Computed values

- amorphous indium-gallium oxide (1:1 In:Ga), In atom (bonded to 6 O; 2.52 Å from the defect) at an O vacancy holding two H (charge +2; as one H on metal and a hydroxyl; the missing O was bonded to 2 In and 2 Ga; nearest metals Ga at 2.0 Å, In at 2.3 Å, Ga at 2.3 Å, In at 3.0 Å and In at 3.3 Å): LAK on r2SCAN geometries (remark: such values missed their lab check, which had only other elements; a learned potential made the glass) ¹¹⁵In C_Q 106 MHz
- aqueous-phase germanium–silicon bond oxidation of GeH₂(OH)-SiH₃ (a model cluster for SiGe) with H₂O₂ as the oxidant and F⁻ present, multi-step oxidation pathway, 3 extra explicit waters, 1 mol L⁻¹ pre-associated etchant: ωB97M-V/C-PCM//B3LYP-D4 (remark: this method missed its lab check; ωB97M-V's barriers for Ge and SiGe are far above those from measured etch rates) largest free energy barrier at 25 °C measured from the reactants or any preceding minimum 67.8 kJ mol⁻¹, log10 of the Eyring rate constant per bond (s⁻¹) at 25 °C and 1 M preassociated etchant 0.9
- wurtzite GaN with 16.7% Be and 16.7% Si on the cation sublattice, no applied stress, one quasirandom Ga₃₂Be₈Si₈N₄₈ supercell, single-domain homogeneous reversal by way of the h-BN-type structure: r2SCAN+rVV10 volume per cation site (TS) 20.59 Å3, ratio of lattice constants c/a at the transition state 1.469, computed E_g (at the transition state) 2.12 eV
- clean 4H-SiC (11-20), C atom (bonded to H and 2 C, and to Si of the surface; one of 2 alike) of intact adsorbed aniline, coverage 0.93 × 10¹⁴ cm⁻²: PBEsol ΔSCF on r2SCAN+rVV10 geometries C 1s binding energy (referenced to the vacuum level of the adsorbate-free surface, calibrated to one measured line) 289.57 eV, E_B(C 1s) − E_B(substrate C 1s) 1.47 eV
- fluorinated α-Al2O3(0001), with 10.2 F per nm², ligand transfer F* + BCl3 → Cl* + BFCl2, which hands Cl to a top Al atom (originally bonded to 2 O and 2 F; already with 1 Cl in place of as many F), 1.37 nm² cell: transition-state theory on HSE06-D3(BJ)//r2SCAN+rVV10 (remark: r2SCAN+rVV10 missed its lab check on barriers; a lower path may exist; the saddle may be that of another motion; the starting surface has a lower form) log10 of the gas-surface reaction rate per open site in s⁻¹ at 1 Torr and 150 °C, gas phase as the initial state -23.1, log10 of the gas-surface reaction rate per open site in s⁻¹ at 1 Torr and 250 °C, gas phase as the initial state -18.6, log10 of the gas-surface reaction rate per open site in s⁻¹ at 1 Torr and 350 °C, gas phase as the initial state -15.6, log10 of the unimolecular rate constant in s⁻¹ at 150 °C, adsorbed state to transition state -16.6, log10 of the unimolecular rate constant in s⁻¹ at 250 °C, adsorbed state to transition state -11.0, log10 of the unimolecular rate constant in s⁻¹ at 350 °C, adsorbed state to transition state -7.3
- gaseous RuHCl, name: chlorohydridoruthenium: binary-encounter-Bethe (BEB) theory on G0W0 levels//ωB97X-D3(BJ) (remark: not checked against measurements; a ground state's spin is unsure) Maxwellian electron-impact ionization rate coefficient at T_e = 2 eV 3.1e-16 m³/s, Maxwellian electron-impact ionization rate coefficient at T_e = 3 eV 2.6e-15 m³/s, Maxwellian electron-impact ionization rate coefficient at T_e = 5 eV 1.6e-14 m³/s, Maxwellian electron-impact ionization rate coefficient at T_e = 10 eV 7.6e-14 m³/s
- subsurface interstitial S under the Mo(111) surface, 1.9 S atoms/nm², most stable site 2.15 to 4.3 Å deep: rev-vdW-DF2 (remark: metastable, as a structure with a displaced host atom lies over 1 eV lower) greatest distance moved by a host atom 0.82 Å, elastic strain energy stored in the host lattice 3.71 eV
- InN, Si dopant on an In site (SiIn), N_defect = 1e20 cm^-3, charge state +1, free-carrier scattering omitted: PBEsol (partly with r2SCAN force constants) + T-matrix and Boltzmann transport (remark: the same calculation in r2SCAN missed its lab check on dopants that give free carriers; the defect's scattering is probably a little low; the host's gap nearly or wholly closes in this functional) mean defect-induced phonon scattering rate at 0.5 THz 0.025 ns⁻¹, mean defect-induced phonon scattering rate at 1 THz 0.39 ns⁻¹, mean defect-induced phonon scattering rate at 1.5 THz 2.0 ns⁻¹, mean defect-induced phonon scattering rate at 2 THz 6.6 ns⁻¹, mean defect-induced phonon scattering rate at 3 THz 39 ns⁻¹, mean defect-induced phonon scattering rate at 4 THz 62 ns⁻¹
- amorphous phase of In-Ga-Zn-O with 10:1:1 cation stoichiometry, In atom (bonded to 5 O; 3.40 Å from the defect) at an O vacancy with one H 2.6 Å away (charge -1; as H on metal; the missing O was bonded to 3 In; the metals nearest to the vacant site are In at 1.9 Å, In at 2.2 Å, In at 2.3 Å, In at 2.9 Å and Zn at 3.2 Å): LAK on r2SCAN geometries (remark: such values missed their lab check, which had only other elements; a learned potential made the glass; it may ionize in a larger cell; metals trap two of the electrons, and in HSE06 such forms are almost never as stable as charge +1) ¹¹⁵In C_Q 178 MHz
- SiH₃N(CH₃)₂* ⟶ N(CH₃)₂* + SiH₃* on Co/Si-terminated CoSi(100) with a PF₃ areal density of 4.3 per nm², surface cell area 1.17 nm²: RPBE//rev-vdW-DF2 (remark: an adsorbed state may be short-lived; only an estimate, as no saddle converged) activation energy (E_a) relative to the adsorbed reactant state 3.16 eV
- Al₃YN₄ (#8), Pb dopant on an Al site (PbAl), ordered compound, not a random alloy, Wyckoff site 2a, 4 × N at d_avg = 1.96 Å: r2SCAN with HSE06 band edges (remark: spin-orbit coupling matters here, and is left out; a charge may not be stable; the host's gap may be too narrow; this method missed its lab check) E(+/0) - E_VBM 1.96 eV, donor ionization energy (+/0) 1.75 eV, acceptor ionization energy (0/-) 2.04 eV, E_CBM - E(0/-) 1.67 eV, E(-/2-) - E_VBM 3.66 eV, E_CBM - E(-/2-) 0.05 eV
- gas-phase protolysis MoCp2Cl2 + HI → MoCpCl2I + CpH: ωB97M-V//ωB97X-D3(BJ) (remark: this method missed its lab check on activation energies) enthalpy change at 298 K from the separated reactants to the singlet activated complex of step 1 of 2 105.3 kJ mol⁻¹